Computed values

reaction ZrCl₂(OH)(g) + e⁻ → ZrCl₂⁺(g) + OH⁻(g) + e⁻ by CCSD(T)//ωB97X-D3(BJ) (remark: not checked against measurements) => thermochemical threshold at 0 K 11.25 eV
gaseous Ti(SH)3, name: tris(sulfanyl)titanium by ωB97X-D3(BJ) => center-to-ligand Ti-S separation 2.284 angstrom, θ_min(S–Ti–S) 119 °, largest S–Ti–S bond angle 120 °
the gas-phase dissociation InMe2I⁻ → InMeI⁻ + CH3 by ωB97M-V//ωB97X-D3(BJ) (remark: not checked against measurements) => 0 K dissociation energy 1.39 eV
Ca/Zr co-doped rocksalt Al₀.₇₅Sc₀.₂₅N with 2.08% Ca and 2.08% Zr on the cation sites, zero external stress, random alloy modelled by one Al₃₄Sc₁₂ZrCaN₄₈ SQS by GGA-PBEsol (remark: the same calculation in r2SCAN+rVV10 missed its lab check) => energy relative to the wurtzite-type (B4) structure 83.2 meV per formula unit